Crystal & Symmetry & Case & Method & Result & expt. \\
\hline
rhombohedral Ti3Al25 & No. 166 & - & r²SCAN & theoretical density 3.07 g cm⁻³; E_coh per atom 3.87 eV per atom; DOS(EF) 0.388 per eV per atom & - \\
HgSiSe3 & Pnma & - & r²SCAN & theoretical density 5.46 g cm⁻³; energy relative to the most stable decomposition products 38 meV per atom; E_coh per atom 2.93 eV per atom & - \\
orthorhombic B3ON2F & No. 62 & - & r2SCAN+rVV10 & theoretical density 2.40 g cm⁻³; energy relative to the most stable decomposition products 38 meV per atom; E_coh per atom 6.57 eV per atom & - \\
tetragonal InBN2 & No. 122 & - & r²SCAN & theoretical density 6.63 g cm⁻³; E_coh per atom 4.91 eV per atom & - \\
hexagonal CsTiVW7Si18N36 & No. 187 & - & r²SCAN & theoretical density 4.94 g cm⁻³; E_coh per atom 6.17 eV per atom; DOS(EF) 0.065 per eV per atom & - \\
tetragonal La4MgAl2O10 & No. 139 & NM calculation & r²SCAN & theoretical density 6.41 g cm⁻³; E_coh per atom 6.62 eV per atom & - \\
monoclinic BiInS3 & No. 11 & - & r2SCAN+rVV10 & theoretical density 5.62 g cm⁻³; energy relative to the most stable decomposition products 29 meV per atom; E_coh per atom 3.46 eV per atom & - \\
tetragonal Cs2LiSiSe & No. 111 & - & r2SCAN+rVV10 & theoretical density 3.83 g cm⁻³; energy relative to the most stable decomposition products 58 meV per atom; E_coh per atom 3.00 eV per atom & - \\
orthorhombic La2Pt & No. 62 & - & r²SCAN & theoretical density 7.62 g cm⁻³; energy relative to the most stable decomposition products 83 meV per atom; E_coh per atom 5.35 eV per atom; DOS(EF) 1.04 per eV per atom & - \\
cubic ordered In0.5Al0.5F3 & No. 225 & - & r²SCAN & theoretical density 3.67 g cm⁻³; energy relative to the most stable decomposition products 20 meV per atom; E_coh per atom 4.73 eV per atom & - \\
rhombohedral NaIrS2 & No. 166 & - & r2SCAN+rVV10 & theoretical density 6.63 g cm⁻³; energy relative to the most stable decomposition products 14 meV per atom; E_coh per atom 4.56 eV per atom & - \\
tetragonal GdAgHg2Cd12S16 & No. 121 & - & r2SCAN+rVV10 & theoretical density 5.18 g cm⁻³; energy relative to the most stable decomposition products 56 meV per atom; E_coh per atom 3.06 eV per atom & - \\
rhombohedral Cr3Ge2O7Cl3 & No. 160 & - & r2SCAN+U+rVV10 & theoretical density 3.83 g cm⁻³; energy relative to the most stable decomposition products 113 meV per atom & - \\
tetragonal NbTc2Si & No. 86 & - & GGA-PBEsol & theoretical density 8.96 g cm⁻³; energy relative to the most stable decomposition products 152 meV per atom; DOS(EF) 0.77 per eV per atom & - \\
FeB3 & P21/m & - & r²SCAN & theoretical density 5.08 g cm⁻³; energy relative to the most stable decomposition products 36 meV per atom; E_coh per atom 5.91 eV per atom; DOS(EF) 0.04 per eV per atom & - \\
tetragonal Ti2NbAl & No. 139 & - & r²SCAN & theoretical density 5.31 g cm⁻³; energy relative to the most stable decomposition products 71 meV per atom; E_coh per atom 5.08 eV per atom; DOS(EF) 0.93 per eV per atom & - \\
SmBr3 & Cmcm & - & r2SCAN+rVV10 & theoretical density 5.56 g cm⁻³; energy relative to the most stable decomposition products -235 meV per atom & density = 5.4 g/cm³ (rhombic) \\
tetragonal Nb6Ni16Ge3As4 & No. 139 & - & r²SCAN & theoretical density 9.14 g cm⁻³; energy relative to the most stable decomposition products 49 meV per atom; E_coh per atom 5.06 eV per atom; DOS(EF) 0.79 per eV per atom & - \\
KCa5Sb3 & P4/nmm & - & r2SCAN+rVV10 & theoretical density 3.36 g cm⁻³; energy relative to the most stable decomposition products 96 meV per atom; E_coh per atom 3.23 eV per atom & - \\
tetragonal BaSrBiScO6 & No. 82 & - & r²SCAN & theoretical density 6.68 g cm⁻³; energy relative to the most stable decomposition products 15 meV per atom; E_coh per atom 5.38 eV per atom & - \\
Ca2Pd3O8 & R-3m & - & r²SCAN & theoretical density 5.24 g cm⁻³; energy relative to the most stable decomposition products -10 meV per atom; E_coh per atom 4.44 eV per atom & - \\
orthorhombic NbSiO & No. 63 & - & r²SCAN & theoretical density 6.00 g cm⁻³; E_coh per atom 5.79 eV per atom; DOS(EF) 0.324 per eV per atom & - \\
monoclinic Tl4Cu11Sn3O18 & No. 12 & - & r2SCAN+U+rVV10 & theoretical density 6.89 g cm⁻³; energy relative to the most stable decomposition products 76 meV per atom & - \\
rhombohedral Zr5Cd4SnB8 & No. 160 & - & r²SCAN & theoretical density 7.19 g cm⁻³; E_coh per atom 5.49 eV per atom; DOS(EF) 0.186 per eV per atom & - \\
monoclinic Sn3WO6 & No. 15 & - & GGA-PBEsol & theoretical density 6.45 g cm⁻³; energy relative to the most stable decomposition products 16 meV per atom & - \\
orthorhombic Sc7Pd39BeAlSn8 & No. 44 & - & r²SCAN & theoretical density 9.53 g cm⁻³; energy relative to the most stable decomposition products 35 meV per atom; E_coh per atom 4.64 eV per atom; DOS(EF) 0.21 per eV per atom & - \\
Rb13K4CuC18O18N18 & P1 & - & r²SCAN & theoretical density 3.01 g cm⁻³; energy relative to the most stable decomposition products 23 meV per atom; E_coh per atom 5.10 eV per atom & - \\
rhombohedral Sr4Ag3As3I2 & No. 160 & - & GGA-PBEsol & theoretical density 5.52 g cm⁻³; energy relative to the most stable decomposition products 10 meV per atom & - \\
monoclinic K2SnSe2S & No. 12 & - & r2SCAN+rVV10 & theoretical density 3.32 g cm⁻³; energy relative to the most stable decomposition products 9 meV per atom; E_coh per atom 3.36 eV per atom & - \\
rhombohedral Sc5Ti4N7 & No. 166 & - & r²SCAN & theoretical density 4.53 g cm⁻³ & - \\
CaMnTeO6 & P312 & - & r2SCAN+U & theoretical density 4.74 g cm⁻³; energy relative to the most stable decomposition products -67 meV per atom & - \\
trigonal Ti7V2Sn2C8 & No. 164 & - & r²SCAN & theoretical density 5.77 g cm⁻³; energy relative to the most stable decomposition products 48 meV per atom; E_coh per atom 6.55 eV per atom; DOS(EF) 0.31 per eV per atom & - \\